DFT results

With RPBE//r²SCAN+rVV10, we obtain for the reaction O-WCl4* + AlHMe2 → O-WHCl3* + AlMe2Cl (ligand swap with a co-reactant; following O-H* + WCl5 → O-WCl4* + HCl; the grafted W is bonded to one O and one OH of the surface) on α-cristobalite SiO2(101) surface with a single-silanol density of 4.9 nm⁻² (1.63 nm² supercell) (remark: not checked against measurements) a forward reaction barrier from the adsorbed state of 0.26 eV, an ETS relative to separated reactants of -1.04 eV, a reverse activation barrier measured from the adsorbed final state of 0.19 eV and a ΔE‡_overall, largest rise from any state to a subsequent one, desorption step included of 0.26 eV.
With r²SCAN+rVV10, we obtain for the etch step (*N)2(*NH)GeF + HF(g) → (*N)2GeF2···*NH2 (HF adding across the Ge-N back bond (to *NH); Ge in place of the reacting Si atom) on β-Si3N4(0001) with 6.0 NH2 and 6.0 NH per nm² (1.50 nm² cell) (remark: this method missed its lab check on barriers; a higher saddle may lie on the way) a ΔE‡ relative to the adsorbed reactants of 0.98 eV, a TS energy relative to isolated reactants of 0.19 eV and an Ea (reverse) of 0.42 eV.
Calculations on the etch step (*Ge)(*Si)SiCl2 + HCl(g) → (*Si)SiCl3 + *GeH (HCl breaking the Si-Ge back bond; once the site has reacted with 1 Cl2; Ge in place of one of the site's Si neighbours) on Si(100)-(2×1) slab fully Cl-capped at the dimers, one Cl per dimer atom (1.18 nm² supercell) with RPBE//r²SCAN+rVV10 (remark: r2SCAN+rVV10 missed its lab check on barriers; includes the strain of a crowded layer) yield an intrinsic barrier from the adsorbed state of 1.81 eV, a transition state energy with respect to the separated reactants of 2.00 eV, an Eb,rev of 2.04 eV and a largest cumulative energy rise between any state and a later one on the reaction pathway of 2.00 eV.
With r²SCAN+rVV10, we obtain for the reaction CH3* + H* → CH4(g) (recombinative desorption) at the two atoms of one dimer (Si-CH3 and Ge-H) on Si(001) 2x1 (rest of the surface covered with Cl) (cell area 2.36 nm²) (remark: this method missed its lab check on barriers; a higher saddle may lie on the way; other bonds change too; the surface rearranged as it relaxed) a reaction barrier of 2.42 eV and an E(TS) − E(adsorbed products) of 0.94 eV.
Calculations on the reaction O-H* + SiH2Cl2 → O-SiH2Cl* + HCl (first ligand exchange) on hydroxylated α-Al2O3(0001), with 15.3 bridging OH per nm² (1.37 nm² cell) with r²SCAN+rVV10 (remark: this method missed its lab check on barriers) yield a forward reaction barrier from the adsorbed state of 0.32 eV, an ETS relative to separated reactants of -0.24 eV, a reverse barrier (from the adsorbed state) of 0.27 eV and a ΔE‡_overall, largest rise from any state to a subsequent one, desorption step included of 0.67 eV.
Calculations on the reaction O-H* + Ru(PhEt)(Et-chd) → O-Ru(PhEt)(Et-chd·H)* (Ru(PhEt)(Et-chd) = (1-ethyl-1,4-cyclohexadiene)(ethylbenzene)ruthenium) on amorphous HfO2 with 6.7 OH per nm² (1.19 nm² cell) with r²SCAN+rVV10 (remark: this method missed its lab check on barriers; a lower path may exist; a structure isn't fully relaxed; crowded by its periodic images; one patch of a glass that a learned potential made) yield a transition-state energy relative to the adsorbed state of 1.37 eV and an ETS relative to the separated reactants of -0.03 eV.
Calculations on the reaction BCl3(g) + H* → BCl2* + HCl(g) (exchange with a surface group; the two bonds swap partners) at a surface Ge atom on Ge(001)-(2×1)-H surface (2.56 nm² supercell) with HSE06-D3(BJ)//r²SCAN+rVV10 (remark: not checked against measurements) yield a forward reaction barrier from the adsorbed state of 1.40 eV, an ETS relative to separated reactants of 0.97 eV, a reverse activation barrier measured from the adsorbed final state of 0.83 eV and a ΔE‡_overall, largest rise from any state to a subsequent one, desorption step included of 1.40 eV.